DFT results

Crystal  Space group  Method  Result
Ga₂NiMn  P4/mmm, tetragonal  r²SCAN  Ni quadrupolar coupling constant CQ (absolute value) 6.71 MHz; highest nuclear quadrupole resonance frequency of nickel 3.35 MHz; Ga-site Vzz -2.45 ×10²¹ V/m²; EFG asymmetry parameter η at the Ga site 0.00; Ga quadrupolar coupling constant CQ (absolute value) 10.1 MHz; highest nuclear quadrupole resonance frequency of gallium 5.07 MHz
SrGaSi  P-6m2  r²SCAN  Ga quadrupolar coupling constant CQ (absolute value) 2.76 MHz; highest nuclear quadrupole resonance frequency of gallium 1.38 MHz; Si-site Vzz -1.52 ×10²¹ V/m²; EFG asymmetry parameter η at the Si site 0.00
Sn₂PdNiLa  P4/nmm, tetragonal  r²SCAN  Pd quadrupolar coupling constant CQ (absolute value) 22.6 MHz; highest nuclear quadrupole resonance frequency of palladium 6.77 MHz
Ta₂GeC  P6₃/mmc, hexagonal  r²SCAN  Ge quadrupolar coupling constant CQ (absolute value) 51.8 MHz; highest nuclear quadrupole resonance frequency of germanium 8.63 MHz; C-site Vzz -0.06 ×10²¹ V/m²; EFG asymmetry parameter η at the C site 0.00
Co₄MnCr  C2/m, monoclinic  r²SCAN  Mn quadrupolar coupling constant CQ (absolute value) 29.7 MHz; highest nuclear quadrupole resonance frequency of manganese 8.84 MHz
PdBaNaH₃  P6₃/mmc, hexagonal  r²SCAN  Ba quadrupolar coupling constant CQ (absolute value) 62.7 MHz; highest nuclear quadrupole resonance frequency of barium 31.3 MHz; H-site Vzz 0.75 ×10²¹ V/m²; EFG asymmetry parameter η at the H site 0.12; H quadrupolar coupling constant CQ (absolute value) 0.052 MHz; highest nuclear quadrupole resonance frequency of hydrogen 0.040 MHz
Ac₂ONI  I4̄m2, tetragonal  r2SCAN+rVV10  I quadrupolar coupling constant CQ (absolute value) 71.2 MHz; highest nuclear quadrupole resonance frequency of iodine 21.4 MHz
In₄PdEu  Cmcm, orthorhombic  r²SCAN  Pd quadrupolar coupling constant CQ (absolute value) 28.1 MHz; highest nuclear quadrupole resonance frequency of palladium 8.35 MHz
Zr6PdZn  I4/mmm  r²SCAN  Zn quadrupolar coupling constant CQ (absolute value) 12.4 MHz; highest nuclear quadrupole resonance frequency of zinc 3.71 MHz
Ca2CoScO6  P21/c  r2SCAN+U  Co quadrupolar coupling constant CQ (absolute value) 164 MHz; highest nuclear quadrupole resonance frequency of cobalt 34.4 MHz; Sc-site Vzz -0.90 ×10²¹ V/m²; EFG asymmetry parameter η at the Sc site 0.56; Sc quadrupolar coupling constant CQ (absolute value) 4.81 MHz; highest nuclear quadrupole resonance frequency of scandium 0.998 MHz
CuPd₆Sb₂  C2/m, monoclinic  r²SCAN  Sb quadrupolar coupling constant CQ (absolute value) 63.7 MHz; highest nuclear quadrupole resonance frequency of antimony 18.3 MHz
EuSrH₂Br₂  P4mm, tetragonal  r²SCAN  Eu quadrupolar coupling constant CQ (absolute value) 120 MHz; highest nuclear quadrupole resonance frequency of europium 35.9 MHz; H-site Vzz 0.019 ×10²¹ V/m²; EFG asymmetry parameter η at the H site 0.55; H quadrupolar coupling constant CQ (absolute value) 0.0013 MHz; highest nuclear quadrupole resonance frequency of hydrogen 0.0012 MHz